Simulation summary

DFT (r2SCAN) gives a Zr_Ta center in TaSiC2 (P-4m2) (1/8 substitution) a substitution energy of -0.49 eV.
DFT-LDA predicts that La2Rh5B4 (Fmmm) has an electronic density of states near the Fermi level (within about 0.4 eV) of 0.360 states/eV per atom.
DFT (r2SCAN) predicts that the (11-20) surface of BaRh2In (R-3m) (9.2 Å film) has a work function φ of 3.30 eV.
hybrid DFT (HSE06) predicts that a V_Se (q = 0) center (site 6 of 7) in MgZn6Se7 (R3m) (42-atom host supercell) has a calculated maximum bandgap in the neighbourhood of the Fermi energy of 2.246 eV and a calculated HOMO-LUMO energy gap ΔEHL of 2.246 eV.